Simulation summary

## L12 NbRh3, tin dopant on a niobium site, Sn doping level: 11.1%
SOGGA11 results
density of states within about 0.4 eV of the Fermi level: 0.685 states/eV per atom

## (001) molybdenum hemicarbide surface (space group No. 58), 10.5 Å thick film
hybrid DFT (HSE06) results
density of states within about 0.2 eV of the Fermi level: 0.556 states/eV per atom

## (001) η-AuSn4 surface (space group No. 68), 13.0 Å thick film
optB88-vdW results
work function: 4.30 eV

## ordered CuSn0.75Si0.25P2 (space group No. 5)
DFT (PBEsol) results
density of states within about 0.4 eV of the Fermi level: 0.438 states/eV per atom

## Mg14InBi (space group No. 123), neutral magnesium interstitial, 32-atom supercell
MGGAC results
density of states within about 0.4 eV of the Fermi level: 0.361 states/eV per atom

## CaMnFeSi2 (space group No. 119)
DFT (r2SCAN) results
density of states within about 0.2 eV of the Fermi level: 0.397 states/eV per atom
spin polarisation near the Fermi level: -12.51 %
largest spin moment on one atom: 2.713 μB

## (010) RhZn2Ga surface (space group No. 11), 4.1 Å thick film
PET-OMAD-S (machine-learned potential) results
surface energy: 1.28 J/m2

## vanadium metal (space group No. 229), substitutional zinc atom, 1 out of 32
r2SCAN+D3(BJ)-ATM results
density of states within about 0.4 eV of the Fermi level: 1.442 states/eV per atom

## LuMn2C2 (space group Fddd)
DFT (LDA) results
density of states within about 0.4 eV of the Fermi level: 0.740 states/eV per atom

## ZrSeTe, neutral vacancy on the zirconium sublattice in a sheet, 36-atom supercell
HSE12s results
calculated widest gap near the Fermi level: 1.106 eV
calculated gap between filled and empty levels: 1.106 eV

## fergusonite LaNbO4 (space group C2/c), Ru substituting for Nb, 25% Ru
r2SCAN+rVV10 results
net spin moment of the cell: 1 μB
largest spin moment on one atom: 0.544 μB

## Y2NO (space group No. 166), arsenic dopant on a nitrogen site, 1 out of 7
SevenNet-0 (machine-learned potential) results
substitution energy: 2.11 eV